DFT results

Calculations on the reaction [C6H6N]* + Ru(tmm)(CO)3 → [C6H6N]Ru(tmm)(CO)2* + CO (Ru(tmm)(CO)3 = tricarbonyl(trimethylenemethane)ruthenium) at a full inhibitor layer of aniline (bound by aniline → C6H6N* + H*; 1.4 per nm²) on dried a-SiO₂ with strained, exposed Si sites and 1.4 free OH/nm² (A = 1.45 nm², P = 10 Pa) with transition-state theory on optB88-vdW//r²SCAN+rVV10 (remark: not checked against measurements; an unconfirmed saddle; one patch of a glass that a learned potential made; the slab has a lower form; with estimated vibrations) yield a log10 of the net rate per site in s⁻¹ at 150 °C, ignoring competing reactions of -12.8, a log10 of the net rate per site in s⁻¹ at 250 °C, ignoring competing reactions of -10.6 and a log10 of the net rate per site in s⁻¹ at 350 °C, ignoring competing reactions of -9.1.